[HSE06 ΔSCF on r2SCAN geometries] 2H-MoS2 (P63/mmc), vacancy of S next to interstitial H, 2H polytype, at the measured lattice, charge +1, atom: S with 3 Mo at 2.39 to 2.41 Å, 4.0 Å from the defect (remark: such values missed their lab check, which had only other elements): S 2p core-level shift relative to the perfect crystal = 0.52 eV
[HSE06 ΔSCF on r2SCAN geometries] germanium (Ge), defect pair of a substitutional sulfur atom and a substitutional boron atom, at the measured lattice, charge +1, atom: S with 3 Ge at 2.43 Å and 1 B at 3.10 Å, part of the defect (remark: such values missed their lab check, which had only other elements; one k-point can split like atoms by about 0.3 eV): ΔEB(S 2p) relative to S_Ge (q = 0) = 0.59 eV
[HSE06 ΔSCF on r2SCAN geometries] indium phosphide (InP), defect pair of sulfur incorporated on the phosphorus sublattice and a phosphorus antisite on the indium site, charge +1, atom: S with 3 In at 2.52 Å and 1 P at 3.16 Å, part of the defect (remark: such values missed their lab check, which had only other elements; one k-point can split like atoms by about 0.3 eV): ΔEB(S 2p) relative to S_P (q = +1) = -0.89 eV
[PBEsol ΔSCF on r2SCAN geometries] monoclinic hafnium oxide, defect pair of titanium incorporated on the hafnium sublattice and sulfur incorporated on the oxygen sublattice, charge 0, on the O site with 4 Hf at 2.14 to 2.25 Å, atom: S with 1 Ti at 2.29 Å, 3 Hf at 2.48 to 2.49 Å and 6 O at 2.72 to 2.93 Å, part of the defect (remark: such values missed their lab check, which had only other elements): ΔEB(S 2p) relative to S_O (q = 0) = 0.31 eV
[r2SCAN ΔSCF] wurtzite AlN (P63mc), Be on Al's site next to S on N's site, charge 0, atom: S with 1 Be at 2.12 Å and 3 Al at 2.20 to 2.24 Å, part of the defect (remark: such values missed their lab check, which had only other elements): ΔEB(S 2p) relative to S_N (q = +1) = -0.89 eV, S 2p initial-state CLS vs. S_N (q = +1) = -0.87 eV, final-state relaxation contribution to the S 2p BE shift (reference: S on the N sublattice at charge +1) = -0.02 eV
[HSE06 ΔSCF on r2SCAN geometries] cubic diamond (carbon), sulfur-vacancy complex, charge 0, atom: S with 6 C at 1.95 Å, part of the defect (remark: such values missed their lab check, which had only other elements; one k-point can split like atoms by about 0.3 eV): ΔEB(S 2p) relative to S_C (q = +2) = -3.57 eV
[r2SCAN ΔSCF] zinc-blende ZnS (F-43m), P on S's site, charge -1, atom: S with 4 Zn at 2.31 to 2.38 Å, 3.8 Å from the defect (remark: such values missed their lab check, which had only other elements): S 2p core-level shift relative to the perfect crystal = -0.47 eV, initial-state term of ΔEB(S 2p) (defective minus perfect crystal) = -0.45 eV, final-state relaxation contribution to the S 2p BE shift from the perfect-lattice value = -0.02 eV
[HSE06 ΔSCF on HSE06+D3(BJ) geometries] amorphous SiO2 on monolayer MoS2, S atom (bonded to 1 F at 1.57 Å and 3 Mo at 2.33 to 2.34 Å; bonded to the added F; 1.8 Å into the monolayer MoS2 from the interface) at an S vacancy with added 2 F (charge +2; 1.2 Å into the monolayer MoS2 from the interface) in a stack (remark: atoms' shifts narrowly missed their lab check; one small model of the interface): S 2p BE shift with respect to the mean line of pristine 1L MoS₂ = 3.99 eV